First-principles data

DFT-PBEsol gives tetragonal CrB (I41/amd) a density of states within about 0.4 eV of the Fermi level of 0.617 states/eV per atom.
DFT-r2SCAN gives gamma-sodium aluminate a volume of 12 Å³/atom.
DFT-r2SCAN gives trigonal NiCuSb₂ (10-10) (P-3m1) (10.5 Å thick) a work function of 4.6 eV.
DFT-PBEsol gives monoclinic Pt₂Ni₃ (100) (C2/m) (11.2 Å thick) a density of states within about 0.2 eV of the Fermi level of 1.646 states/eV per atom, a spin polarisation near the Fermi level of -71.89 % and a largest spin moment on one atom of 0.853 μB.
DFT-PBEsol gives monoclinic Hg₆SeTe₅ (010) (Cm) (20.5 Å thick) an ionization energy of 4.9 eV.
DFT-PBE predicts that the (001) surface of Sc2InN3 (Immm) (9.7 Å film) has a computed smallest direct gap of 0.775 eV.
DFT (LDA) predicts that a free-standing 2D crystal of monoclinic Hf₂ZrS₆ (C2/m) (1-layer) has an ionization energy of 6.5 eV.
DFT-PBEsol gives monoclinic RuCoSi₂ (100) (P2₁) (4.6 Å thick) a work function of 4.7 eV.
DFT-PBE predicts that orthorhombic CoPtNi (010) (Imm2) (7.3 Å thick) has a density of states within about 0.2 eV of the Fermi level of 1.397 states/eV per atom, a spin polarisation near the Fermi level of -75.33 % and a largest spin moment on one atom of 2.049 μB.
DFT-PBEsol predicts that orthorhombic TiW₂ (001) (Fmmm) (13.3 Å thick) has a density of states within about 0.2 eV of the Fermi level of 1.018 states/eV per atom.
PBE+D3(BJ) predicts that ZrSeTe (P3m1) has a volume of 26 Å³/atom.
WC predicts that cubic Ga₄AsP₃ (P-43m) has an energy of mixing from GaP and GaAs in the F-43m structure of 5.434 meV/atom.